{"compound": "strontium nickel germanide SrNiGe₂", "space_group": "Cmcm", "system": "(001) face, t_film = 4.2 Å", "method": "r²SCAN", "DOS within ~0.2 eV of EF [states/eV per atom]": 0.691}
{"compound": "WRh", "system": "(110) film, about 8 Å thick ({100} on the underlying cubic axes), with Ir for the outermost Rh", "method": "rMGGAC", "DOS within ~0.2 eV of EF [states/eV per atom]": 0.931}
{"compound": "calcium nickel antimonide CaNiSb₂", "space_group": "P4/nmm", "system": "(100) face, t_film = 6.5 Å", "method": "HISS", "DOS within ~0.2 eV of EF [states/eV per atom]": 0.496}
{"compound": "Ag3Al", "space_group": "C2/c", "method": "r2SCAN+D3(BJ)", "DOS within ~0.2 eV of EF [states/eV per atom]": 0.249}
{"compound": "RhCu5", "space_group": "R32", "system": "(10-10) surface, 7.6 Å film", "method": "PBEsol", "DOS within ~0.2 eV of EF [states/eV per atom]": 0.534}
{"compound": "Au₂SiTe₄", "space_group": "I4̄2m", "method": "vdW-DF3-opt2", "DOS within ~0.2 eV of EF [states/eV per atom]": 0.646}
{"compound": "AlB2-type ScB2", "space_group": "P6/mmm", "system": "(10-11) surface, 8.5 Å film", "method": "vdW-DF3-opt2", "DOS within ~0.2 eV of EF [states/eV per atom]": 0.326}
{"compound": "Nb2BAs", "space_group": "P63/mmc", "system": "(11-20) surface, 5.0 Å film", "method": "r²SCAN", "DOS within ~0.2 eV of EF [states/eV per atom]": 0.398}
{"compound": "titanium copper silicide Ti₄CuSi₄", "space_group": "C2/m", "system": "(010) face, t_film = 5.4 Å", "method": "r²SCAN", "DOS within ~0.2 eV of EF [states/eV per atom]": 0.953}
{"compound": "Bi2CuO4", "space_group": "I4/mmm", "system": "(100) surface, 3.9 Å film", "method": "LDA", "DOS within ~0.2 eV of EF [states/eV per atom]": 0.278}
{"compound": "Sc-Au-Ag compound ScAuAg", "space_group": "P4/nmm", "system": "(100) face, t_film = 8.8 Å", "method": "HSE06", "DOS within ~0.2 eV of EF [states/eV per atom]": 0.413}
{"compound": "D019 Ni₃Al(0001) slab", "system": "t_film = 8.1 Å", "method": "PBEsol", "DOS within ~0.2 eV of EF [states/eV per atom]": 1.157, "spin polarisation near the Fermi level [%]": -48.88, "largest single-site spin moment (m_max) [μ_B]": 0.253}
{"compound": "Fe-Rh-Pd compound Fe₄RhPd₄", "space_group": "I4/mmm", "system": "(100) face, t_film = 7.9 Å", "method": "PBEsol", "DOS within ~0.2 eV of EF [states/eV per atom]": 1.089, "spin polarisation near the Fermi level [%]": -45.44, "largest single-site spin moment (m_max) [μ_B]": 2.957}
{"compound": "La2Rh2Pd", "system": "(100) film, about 9 Å thick (on the ordered crystal's own axes)", "method": "HSE06", "DOS within ~0.2 eV of EF [states/eV per atom]": 0.444}
{"compound": "Gd-Cd compound GdCd₃", "space_group": "P6₃/mmc", "method": "PBEsol", "DOS within ~0.2 eV of EF [states/eV per atom]": 0.648, "spin polarisation near the Fermi level [%]": -24.69, "largest single-site spin moment (m_max) [μ_B]": 7.088}
{"compound": "Mg-Hf-Au compound Mg₃HfAu₄", "space_group": "P4/mmm", "system": "(110) face, t_film = 11.4 Å", "method": "PBEsol", "DOS within ~0.2 eV of EF [states/eV per atom]": 0.532}